| Formula | Symmetry | Theory | Remark | Formation energy per atom [eV/atom] | lab value |
|---|---|---|---|---|---|
| SnCd5O6 | P31m | DFT (PBEsol) | - | -1.05 | - |
| ordered Ge0.5Si0.5O2 | Cmmm | rSCAN | doubtful: it includes the strain energy of another functional's geometry | -2.31 | - |
| PtSbTe3 | R-3m | DFT (PBEsol) | doubtful: it includes the strain energy of another functional's geometry | -0.19 | - |
| ordered In0.75Ga0.25As | Amm2 | DFT (PBEsol) | - | -0.21 | - |
| LaTaO4 | I-4m2 | DFT (PBE) | doubtful: it includes the strain energy of another functional's geometry | -3.09 | - |
| Zr2VWMn4 | R-3m | DFT (r2SCAN) | doubtful: it includes the strain energy of another functional's geometry | 0.11 | - |
| SnSi2C3 | P3m1 | optB88-vdW | doubtful: it includes the strain energy of another functional's geometry | 0.71 | - |
| PdNi3Si4 | Pm | DFT (PBE) | - | -0.49 | - |
| InGa2Sb3 | P3m1 | PW91 | doubtful: it includes the strain energy of another functional's geometry | -0.15 | - |
| In2Al2NSb3 | Pmm2 | DFT (PBE) | - | 0.02 | - |
| LuNi5 | P6/mmm | revTPSS | doubtful: it includes the strain energy of another functional's geometry | -0.34 | - |
| ordered Mg0.4Zn0.6S | R3m | DFT (PBE) | - | -1.04 | - |
| La2TiMnO6 | P4/mmm | DFT (PBEsol) | doubtful: it includes the strain energy of another functional's geometry | -2.98 | - |
| wurtzite GaAs | - | DFT (r2SCAN) | - | -0.45 | GaAs (zincblende, F-43m): formation enthalpy = -74 kJ/mol |
| Ga3PAsSb | P3m1 | DFT (PBE) | doubtful: it includes the strain energy of another functional's geometry | -0.23 | - |
| Na3CuH4O4 | Cm | PBE+D3(BJ) | doubtful: it includes the strain energy of another functional's geometry | -1.10 | - |
| Sn5Si7 | Cm | PET-OMat-S (machine-learned potential) | - | 0.16 | - |
| MnCoSSe | P-6m2 | MACE-MPA-0 (machine-learned potential) | - | -0.29 | - |
| ZnTaO3 | Pm-3m | DFT (PBE) | - | -1.92 | - |
| WMoP2I2 | P-6m2 | rev-vdW-DF2 | - | 0.07 | - |
| CdGeO3 ilmenite | R-3 | DFT (LDA) | doubtful: it includes the strain energy of another functional's geometry | -1.79 | - |
| Mg2Cd3S4Se | Imm2 | DFT (PBEsol) | - | -0.88 | - |
| Y2ScInN4 | C2/m | DFT (PBEsol) | - | -1.36 | - |
| Y2Sc3InP6 | Cm | PET-OMat-S (machine-learned potential) | - | -1.23 | - |
| YScAlN3 | C2/c | PET-MAD-S 1.6 (machine-learned potential) | - | -1.69 | - |
| Gd9W3MoP | P63/mmc | PBE+U | - | 0.02 | - |
| GdIr4In2Si4 | I-42m | PBE+U | - | -0.66 | - |
| InGaAl2O6 | Cm | DFT (r2SCAN) | doubtful: it includes the strain energy of another functional's geometry | -2.47 | - |
| ordered InTe0.5Se0.5 | R3m | vdW-DF-C09 | - | -0.38 | - |
| Ga2PBr | R3m | DFT (LDA) | doubtful: it includes the strain energy of another functional's geometry | -0.29 | - |
| VZn2Al | P4/mmm | DFT (PBEsol) | - | -0.16 | - |
| CaMgPBr | R3m | PBE+D3(BJ) | - | -1.40 | - |